Calculated properties

MgZn2F6 (space group P-31m) by r²SCAN+D4 -> lowest optical phonon at the zone centre (negative if imaginary) 78.88 cm⁻¹, mean electronic relative permittivity 2.265, long-wavelength refractive index (mean over directions) 1.505, birefringence (extraordinary less ordinary index) -0.042
ThTeF2 (space group Pmmn), ε_[001] = -0.8%, uniaxial by PET-OMat-S (machine-learned potential) -> lowest optical phonon at the zone centre (negative if imaginary) 55.51 cm⁻¹